Computed values

With transition-state theory on ωB97M-V//PBE0-D3(BJ), we obtain for the gas-phase reaction SnCl4 + H2S → SnCl3(SH) + HCl (remark: not checked against measurements; the barrier from the reactants' complex may be much higher) a log10 of the rate per molecule in s⁻¹ at a co-reactant partial pressure of 100 Pa and 200 °C of -5.8, a log10 of the rate per molecule in s⁻¹ at a co-reactant partial pressure of 100 Pa and 300 °C of -4.2 and a log10 of the rate per molecule in s⁻¹ at a co-reactant partial pressure of 100 Pa and 400 °C of -3.1. Calculations on the reactant complex of the gas-phase protolysis Ir(C2H4)2Cp + HI → Ir(C2H4)2I + CpH (singlet spin state) with r²SCAN-D4//ωB97X-D3(BJ) (remark: not checked against measurements) yield a relative enthalpy ΔH at 298 K (isolated reactants taken as zero) of -31.1 kJ/mol. With DFT (PBEsol), we obtain for LiRhAl<sub>2</sub> (space group Fm-3m) (remark: not checked against measurements) a total Fermi surface area, summed over both spins of 36.7 Å⁻², a Fermi velocity averaged over the Fermi surface of 8.79 ×10⁵ m/s and a Fermi-level DOS per atom of 0.366 states/(eV atom). With r²SCAN ΔSCF on r²SCAN+rVV10 geometries, we obtain for a Cl atom (bonded to Si; Cl-Si 2.03 Å; one of 4 alike) of intact adsorbed Si2Cl6 on amorphous Al2O3 with 7.2 OH per nm² (coverage 0.90 per nm²) (remark: not checked against measurements; one small patch, and a learned potential made the glass; the surface is metastable, as it has a lower form; a bond of the surface opens) a Cl 2p3/2 binding energy minus that of Cl bonded to Si in gaseous Si<sub>2</sub>Cl<sub>6</sub> of -1.65 eV, an initial-state contribution to the Cl 2p3/2 core-level shift relative to Cl bonded to Si in gas-phase Si<sub>2</sub>Cl<sub>6</sub> of -0.91 eV and a screening contribution to the Cl 2p3/2 binding energy shift with respect to Cl bound to Si in gaseous Si<sub>2</sub>Cl<sub>6</sub> of -0.74 eV.